Calculated properties

Co4Ga3Ge (P4/mmm), -0.5% [110] uniaxial strain
functional: PBEsol+DMFT
largest paramagnetic-state d-shell local moment at long times: 0.312 μ_B
largest instantaneous d-electron local moment: 1.379 μ_B
mass enhancement m*/m: 1.581

BaLaCoO4 (I4mm)
functional: r2SCAN
ΔE_f: -2.61 eV/atom